First-principles data

- Cl6Hf2Li (P-31m), at 1 GPa: HISS calculated Eg 0.00 eV
- C3H12GaN (R3m), at 6 GPa: r2SCAN+D4 calculated Eg 5.71 eV
- La4NiO8 (Cmmm), +1.5% [010]/[001] shear strain: LDA (remark: doubtful: the cells may differ in a second way, such as a distortion that only some of them made, so their differences needn't come from the stated change) calculated Eg 0.84 eV
- Hf3S8Zr (R-3m): HSE06+D3 calculated Eg 1.80 eV
- IrLiSiTi (F-43m): r2SCAN calculated Eg 1.24 eV
- Au2InPd7Sn2 (Cm), lattice fixed to that of Au2AgPd7Sn2: HSE06 calculated Eg 0.00 eV
- Pt3Se4Te2 (Cm), at 1.5 GPa: LDA calculated Eg 0.00 eV
- Cu5Ge (R32), +0.75% uniaxial deformation along [11-20]: r2SCAN calculated Eg 0.00 eV
- NbIr (Pnma): HSE06 calculated Eg 0.00 eV [expt.: NbIr (phase not stated): band gap = 0 eV (a metal, no gap)]
- Ag2CdGeS3Te (Cm): r2SCAN0 calculated Eg 2.02 eV
- Sr2SnH8 (C2/m): DD-r2SCANH calculated Eg 4.10 eV
- silicon diselenide (SiSe2) (Fd-3m): AM05 calculated Eg 0.00 eV [expt.: SiSe2 (phase not stated): band gap = 2.4 eV]
- C3GeSn8 (P3m1): MS2 calculated Eg 0.00 eV
- O9PbSn4 (C2): SG4 calculated Eg 2.18 eV
- AgAu7CoSn3 (Imm2): HISS calculated Eg 0.00 eV
- Ca2ZrS2Se2 (I4/mmm): N12-SX calculated Eg 0.66 eV